Calculated properties

With r2SCAN+rVV10, we obtain for Co2MgCaNaGe2 (P4/nmm) a formation energy per atom of -0.26 eV atom⁻¹. Calculations on InHg2Au2Pd9Sb2 (Cmmm) with r²SCAN yield a formation energy per atom of -0.34 eV atom⁻¹. With r2SCAN+rVV10, we obtain for Pt21As8 (Fm-3m) a formation energy per atom of 0.00 eV atom⁻¹. Calculations on Al2ScGe (I4/mmm) with r²SCAN yield a formation energy per atom of -0.44 eV atom⁻¹.